Computed values

1. BaPdCuGa (R3m, no. 160): r2SCAN (remark: doubtful: two programs disagree under PBEsol) lattice parameter c 16.85 Å
2. PtZn3 (P4/mmm): TPSS formation energy -0.26 eV per atom
3. Sn₂HfSiO₈ (Cmmm, no. 65): PBEsol (remark: without LO-TO splitting) ω_max(Γ) 796 cm⁻¹
4. Al₆NP₅ (Pmm2, no. 25): r2SCAN calculated VBM–CBM gap 0.77 eV
5. Sn₃Ge₈Pb (P3m1, no. 156), -1.5% biaxial strain in the (11-20) plane: rVV10 mean atomic volume 29.0 Å3/atom
6. InAl₄As₂Sb₃ (Cm, no. 8), -1% uniaxial strain along [010]: r2SCAN strain energy per atom 0.776 meV/atom, σ_uniaxial (tensile > 0) -0.907 GPa
7. Ga₃B₂As₅ (Imm2, no. 44): r2SCAN cell parameter a 3.729 Å, unit cell dimension b 18.65 Å, lattice parameter c 5.394 Å, crystal density 5.359 g cm⁻³, average nearest-neighbor distance 2.206 Å
8. HfZrV₁₀ (C2/m, no. 12), -1.6% biaxial strain in the (001) plane: MACE-MPA-0 (machine-learned potential) (remark: without LO-TO splitting) ω_max(Γ) 250 cm⁻¹